Calculated properties

At the DFT-HSE06 level, the (111) face of In2NNi6 (No. 225) (8.7 Å film) shows a theoretical band gap of 0.0 eV.
According to HISS, the (001) surface of HoAu2 (I4/mmm) (4.5 Å film) has a theoretical band gap of 0.0 eV.
According to DFT-HSE06, the (100) surface of MgYAl4 (Immm) (11.2 Å film) has a theoretical band gap of 0.0 eV.
According to MS-PBEl, CoGe2NiPd2 (No. 115) has a theoretical band gap of 0.0 eV.
According to DFT-HSE06, the (11-20) face of CoNiSn4 (No. 166) (4.3 Å film) has a theoretical band gap of 0.0 eV.
According to DFT-r2SCAN, MoPd2Si3 (Pmc21) has a theoretical band gap of 0.0 eV.
According to DFT-HSE06, the (10-10) face of C3Nb4V2 (No. 157) (13.7 Å film) has a theoretical band gap of 0.0 eV.
According to DFT-PBEsol, Ag4Bi3Ca4Sb (No. 6) has a theoretical band gap of 0.0 eV.